Simulation summary

[r2SCAN + T-matrix and Boltzmann transport] MgO (space group Fm-3m), interstitial Cu, charge +2, 1 unpaired electron, no free-carrier scattering, 1e20 defects/cm³ (remark: this method missed its lab check on dopants that give free carriers; the defect's scattering is probably a little low; leaves out scattering by the defect's spin or reorientation; may not be converged in the phonon mesh): phonon thermal conductivity at 200 K = 37.9 W/(m K), phonon thermal conductivity at 400 K = 24.5 W/(m K), phonon thermal conductivity at 600 K = 17.5 W/(m K)
[HSE06 (partly with r2SCAN force constants) + T-matrix and Boltzmann transport] zinc telluride, P replacing Zn (P_Zn), 1×10²⁰ cm⁻³ of defects in the +1 charge state, neglecting phonon-carrier scattering (remark: the same calculation in r2SCAN missed its lab check on dopants that give free carriers; the defect's scattering is probably a little low; from a small supercell, whose images affect the defect strongly): phonon thermal conductivity at 200 K = 8.20 W/(m K), phonon thermal conductivity at 400 K = 4.98 W/(m K), phonon thermal conductivity at 600 K = 3.53 W/(m K)
[HSE06 (partly with r2SCAN force constants) + T-matrix and Boltzmann transport] wurtzite beryllium monoxide, As interstitial (As_i), charge state +3, free-carrier scattering neglected, defect concentration 1 × 10²⁰ cm⁻³, directionally averaged (remark: the same calculation in r2SCAN missed its lab check on dopants that give free carriers; the defect's scattering is probably a little low): phonon thermal conductivity at 200 K = 124 W/(m K), phonon thermal conductivity at 400 K = 85.9 W/(m K), phonon thermal conductivity at 600 K = 69.7 W/(m K)
[PBEsol (partly with r2SCAN force constants) + T-matrix and Boltzmann transport] monoclinic hafnium(IV) oxide (space group P21/c, no. 14), Au replacing Hf (Au_Hf), orientationally averaged, 1×10²⁰ cm⁻³ defects in the -3 charge state, Au displaced on relaxation into an interstitial–vacancy-like pair, without phonon–carrier scattering (remark: the same calculation in r2SCAN missed its lab check on dopants that give free carriers; the defect's scattering is probably a little low; the host's anharmonic force constants fit less well than usual): phonon thermal conductivity at 200 K = 10.6 W/(m K), phonon thermal conductivity at 400 K = 6.49 W/(m K), phonon thermal conductivity at 600 K = 4.87 W/(m K)
[PBEsol (partly with r2SCAN force constants) + T-matrix and Boltzmann transport] cubic boron monophosphide, As interstitial (As_i), 1×10²⁰ cm⁻³ of defects in the +1 charge state, neglecting phonon-carrier scattering (remark: the same calculation in r2SCAN missed its lab check on dopants that give free carriers; from a small supercell, whose images affect the defect strongly): phonon thermal conductivity at 200 K = 186 W/(m K), phonon thermal conductivity at 400 K = 96.9 W/(m K), phonon thermal conductivity at 600 K = 71.4 W/(m K)
[PBEsol (partly with r2SCAN force constants) + T-matrix and Boltzmann transport] indium monophosphide, Ni interstitial (Ni_i), q = +1, 1 unpaired spin, defect density 1e20 cm⁻³, without phonon-carrier scattering (remark: the same calculation in r2SCAN missed its lab check on dopants that give free carriers; the defect's scattering is probably a little low; leaves out scattering by the defect's spin or reorientation; from a small supercell, whose images affect the defect strongly; sensitive to a small gap between the defect's levels): phonon thermal conductivity at 200 K = 28.5 W/(m K), phonon thermal conductivity at 400 K = 15.7 W/(m K), phonon thermal conductivity at 600 K = 10.8 W/(m K)
[HSE06 (partly with r2SCAN force constants) + T-matrix and Boltzmann transport] 3C-SiC (space group F-43m), Y on Si's site, charge +1, 2 unpaired electrons, no free-carrier scattering, 1e20 defects/cm³ (remark: the same calculation in r2SCAN missed its lab check on dopants that give free carriers; the defect's scattering is probably a little low; leaves out scattering by the defect's spin or reorientation; may not be converged in the phonon mesh; from a small supercell, whose images affect the defect strongly): phonon thermal conductivity at 200 K = 209 W/(m K), phonon thermal conductivity at 400 K = 145 W/(m K), phonon thermal conductivity at 600 K = 112 W/(m K)